Formula	Symmetry	Case	Functional	Remark	Average DOS within approximately ±0.4 eV of the Fermi level [states/eV per atom]
PtPd<sub>2</sub>Te<sub>4</sub>Se<sub>2</sub>	Cm	S at the Se position (next to 3 Pd), site fraction 1/6	hybrid DFT (HSE06)	doubtful: the average over energy may be far from the value at the Fermi level itself, and can even change the other way	0.258